At the r²SCAN+U level, orthorhombic B2Mn3O6 (Pnnm) (600 K) shows a frequency below which heat is carried in 100 nm grains (50%) of 84 cm-1 and a frequency below which heat is carried in 100 nm grains (90%) of 346 cm-1.

At the r2SCAN level, tetragonal BiO8V2Y (I-4m2) (300 K) shows a frequency below which heat is carried in 100 nm grains (50%) of 63 cm-1 and a frequency below which heat is carried in 100 nm grains (90%) of 299 cm-1.

At the r2SCAN level, orthorhombic BaMgSn (Pnma) (300 K) shows a frequency below which heat is carried in 100 nm grains (50%) of 50 cm-1 and a frequency below which heat is carried in 100 nm grains (90%) of 82 cm-1.

At the r2SCAN level, benitoite-type BaO9Si3Sn (600 K) shows a frequency below which heat is carried in 100 nm grains (50%) of 76 cm-1 and a frequency below which heat is carried in 100 nm grains (90%) of 342 cm-1.

At the r²SCAN+rVV10 level, orthorhombic Ca4NSbTe (Cmcm) (600 K) shows a frequency below which heat is carried in 100 nm grains (50%) of 59 cm-1 and a frequency below which heat is carried in 100 nm grains (90%) of 266 cm-1.

At the r²SCAN+U level, tetragonal As2CoO4 (P42/m) (600 K) shows a frequency below which heat is carried in 100 nm grains (50%) of 55 cm-1 and a frequency below which heat is carried in 100 nm grains (90%) of 268 cm-1.

According to r²SCAN+rVV10, hexagonal CoK6S4 (P63mc) (300 K) has a frequency below which heat is carried in 100 nm grains (50%) of 40 cm-1 and a frequency below which heat is carried in 100 nm grains (90%) of 118 cm-1.

At the r2SCAN level, rhombohedral CoCr3Mg2S8 (R-3m) (600 K) shows a frequency below which heat is carried in 100 nm grains (50%) of 87 cm-1 and a frequency below which heat is carried in 100 nm grains (90%) of 210 cm-1.

According to r²SCAN+rVV10, trigonal MnPS3 (P-31m) (600 K) has a frequency below which heat is carried in 100 nm grains (50%) of 55 cm-1 and a frequency below which heat is carried in 100 nm grains (90%) of 109 cm-1.

At the r²SCAN+rVV10 level, orthorhombic Ba2S3Zn (Pnma) (300 K) shows a frequency below which heat is carried in 100 nm grains (50%) of 49 cm-1 and a frequency below which heat is carried in 100 nm grains (90%) of 106 cm-1.

According to r2SCAN, hexagonal Hf2N2Se (P63/mmc) (300 K) has a frequency below which heat is carried in 100 nm grains (50%) of 111 cm-1 and a frequency below which heat is carried in 100 nm grains (90%) of 192 cm-1.

At the r2SCAN level, monoclinic BBaF3O (P21/c) (600 K) shows a frequency below which heat is carried in 100 nm grains (50%) of 124 cm-1 and a frequency below which heat is carried in 100 nm grains (90%) of 854 cm-1.

According to r2SCAN, spinel CdIn2O4 (Fd-3m) (300 K) has a frequency below which heat is carried in 100 nm grains (50%) of 71 cm-1 and a frequency below which heat is carried in 100 nm grains (90%) of 189 cm-1.

According to r²SCAN+U+rVV10, CdI2-type Cl2V (600 K) has a frequency below which heat is carried in 100 nm grains (50%) of 84 cm-1 and a frequency below which heat is carried in 100 nm grains (90%) of 143 cm-1.

At the r2SCAN level, orthorhombic BGaO4Sn (Pnma) (600 K) shows a frequency below which heat is carried in 100 nm grains (50%) of 63 cm-1 and a frequency below which heat is carried in 100 nm grains (90%) of 263 cm-1.

At the r2SCAN level, hexagonal SZn (P63mc) (600 K) shows a frequency below which heat is carried in 100 nm grains (50%) of 75 cm-1 and a frequency below which heat is carried in 100 nm grains (90%) of 137 cm-1.

At the r²SCAN+U+rVV10 level, FeBr3 (R-3) (at 600 K) shows a frequency below which heat is carried in 100 nm grains (50%) of 40 cm-1 and a frequency below which heat is carried in 100 nm grains (90%) of 92 cm-1.

According to r²SCAN+rVV10, monoclinic Ga2SeTe2 (Cc) (600 K) has a frequency below which heat is carried in 100 nm grains (50%) of 33 cm-1 and a frequency below which heat is carried in 100 nm grains (90%) of 82 cm-1.

At the r2SCAN level, rhombohedral AlO3Sc (R-3) (300 K) shows a frequency below which heat is carried in 100 nm grains (50%) of 146 cm-1 and a frequency below which heat is carried in 100 nm grains (90%) of 374 cm-1.

According to r²SCAN+U, Ba3Fe2O6 (I4/mmm) (at 300 K) has a frequency below which heat is carried in 100 nm grains (50%) of 73 cm-1 and a frequency below which heat is carried in 100 nm grains (90%) of 321 cm-1.

At the r²SCAN+U level, tetragonal HfO6TaV (P42nm) (600 K) shows a frequency below which heat is carried in 100 nm grains (50%) of 79 cm-1 and a frequency below which heat is carried in 100 nm grains (90%) of 247 cm-1.

According to r2SCAN, trigonal BaO8PdV2 (P-3) (300 K) has a frequency below which heat is carried in 100 nm grains (50%) of 79 cm-1 and a frequency below which heat is carried in 100 nm grains (90%) of 419 cm-1.

At the r2SCAN level, Ba4ZrN4 (P-1) (at 300 K) shows a frequency below which heat is carried in 100 nm grains (50%) of 43 cm-1 and a frequency below which heat is carried in 100 nm grains (90%) of 338 cm-1.

At the r2SCAN level, spinel CdCr2Se4 (600 K) shows a frequency below which heat is carried in 100 nm grains (50%) of 49 cm-1 and a frequency below which heat is carried in 100 nm grains (90%) of 128 cm-1.

According to r2SCAN, orthorhombic CrGaO8Pt2 (Cmmm) (600 K) has a frequency below which heat is carried in 100 nm grains (50%) of 116 cm-1 and a frequency below which heat is carried in 100 nm grains (90%) of 236 cm-1.

According to r2SCAN, monoclinic B2Bi4O9 (P21/c) (300 K) has a frequency below which heat is carried in 100 nm grains (50%) of 31 cm-1 and a frequency below which heat is carried in 100 nm grains (90%) of 270 cm-1.

According to r²SCAN+U+rVV10, trigonal Cr2MnO8 (P-3) (300 K) has a frequency below which heat is carried in 100 nm grains (50%) of 77 cm-1 and a frequency below which heat is carried in 100 nm grains (90%) of 260 cm-1.

At the r²SCAN+U level, triclinic B2Co2O5 (P-1) (300 K) shows a frequency below which heat is carried in 100 nm grains (50%) of 87 cm-1 and a frequency below which heat is carried in 100 nm grains (90%) of 207 cm-1.

According to r2SCAN, orthorhombic O4PtZn2 (Imma) (600 K) has a frequency below which heat is carried in 100 nm grains (50%) of 74 cm-1 and a frequency below which heat is carried in 100 nm grains (90%) of 231 cm-1.

According to r2SCAN, monoclinic Ca2CdO6Te (P21/c) (300 K) has a frequency below which heat is carried in 100 nm grains (50%) of 70 cm-1 and a frequency below which heat is carried in 100 nm grains (90%) of 284 cm-1.

According to r2SCAN, orthorhombic Na2O7TeU (Ama2) (300 K) has a frequency below which heat is carried in 100 nm grains (50%) of 53 cm-1 and a frequency below which heat is carried in 100 nm grains (90%) of 445 cm-1.

According to r2SCAN, orthorhombic AlCrO8Pt2 (Immm) (300 K) has a frequency below which heat is carried in 100 nm grains (50%) of 138 cm-1 and a frequency below which heat is carried in 100 nm grains (90%) of 264 cm-1.